Compound & Space group & Functional & Result \\
\hline
KAgTe & P4/nmm, #129 & PET-OMAD-S (machine-learned potential) & shear modulus (Hill average) 13.41 GPa; Young's modulus (Hill average) 34.09 GPa; elastic constant C11 50.62 GPa; elastic constant C12 8.86 GPa; elastic constant C13 16.85 GPa; elastic constant C33 37.20 GPa \\
Ga₇P₃Bi₂Sb₂ & R3m, #160 & PBEsol & shear modulus (Hill average) 27.92 GPa; Young's modulus (Hill average) 71.93 GPa; elastic constant C11 95.48 GPa; elastic constant C12 41.41 GPa; elastic constant C13 31.49 GPa; elastic constant C33 110.2 GPa \\
BaMg2Ag4 & I4/mmm & PET-OMAD-S (machine-learned potential) & shear modulus (Hill average) 21.93 GPa; Young's modulus (Hill average) 57.64 GPa; elastic constant C11 91.28 GPa; elastic constant C12 44.66 GPa; elastic constant C13 26.37 GPa; elastic constant C33 89.27 GPa \\
ZrTaTi₂Ge₂ & P4mm, #99 & PET-OMat-S (machine-learned potential) & shear modulus (Hill average) 64.46 GPa; Young's modulus (Hill average) 167.8 GPa; elastic constant C11 181.9 GPa; elastic constant C12 136.6 GPa; elastic constant C13 89.84 GPa; elastic constant C33 276.9 GPa \\
CaMgSi & P4/nmm, #129 & r2SCAN & shear modulus (Hill average) 40.27 GPa; Young's modulus (Hill average) 96.09 GPa; elastic constant C11 116.6 GPa; elastic constant C12 8.33 GPa; elastic constant C13 31.64 GPa \\
BaIrSiO6 & P312 & MACE-MPA-0 (machine-learned potential) & shear modulus (Hill average) 36.67 GPa; Young's modulus (Hill average) 98.35 GPa; elastic constant C11 184.9 GPa; elastic constant C12 100.7 GPa; elastic constant C13 60.64 GPa; elastic constant C33 138.2 GPa \\
Ba₃Hf₂PbO₉ & P3̄m1, #164 & PBEsol & shear modulus (Hill average) 88.24 GPa; Young's modulus (Hill average) 221.9 GPa; elastic constant C11 267.3 GPa; elastic constant C12 91.62 GPa; elastic constant C13 98.99 GPa \\
Cd₃HgS₃Te & P3m1, #156 & Stillinger-Weber (force field) & shear modulus (Hill average) 29.01 GPa; Young's modulus (Hill average) 74.48 GPa; elastic constant C11 96.83 GPa; elastic constant C12 38.95 GPa; elastic constant C13 35.43 GPa; elastic constant C33 103.7 GPa \\